amorphous InGaZnO4 of low density (5.24 g/cm³), O atom (neighbours Zn at 1.93 Å (which has 4 O), In at 2.10 Å (6 O), Zn at 2.11 Å (5 O), In at 2.16 Å (5 O)), defect-free, quenched sample 2, 1 eV broadening, energy scale calibrated to ZnO's measured peak; r2SCAN with half a core hole (remark: such values missed their lab check; a learned potential made the glass); O K-edge absorption threshold (taken at a cross-section of 0.25 Mb): 531.84 eV; O K-edge XAS intensity-weighted average energy (IWAE, 528–548 eV): 538.74 eV; 1st peak energy in O K-XANES (of 3 peaks): 533.8 eV; E_peak (O K-edge XAS, 2nd of 3 peaks): 538.0 eV; O K-edge XAS peak energy E_peak (3rd of 3): 540.6 eV